Computed values

CsKWO₂F₄ (Cm, No. 8), -1.5% (001) biaxial strain
functional: DFT-PBEsol
energy difference ΔE with respect to the unstrained lattice: 1.022 meV/atom
avg. in-plane stress (+ = tension): -0.604 GPa

Ge₅SnS₅Te (P3m1, No. 156), -2.4% (0001) biaxial strain
functional: rVV10
energy difference ΔE with respect to the unstrained lattice: 4.676 meV/atom
avg. in-plane stress (+ = tension): -1.375 GPa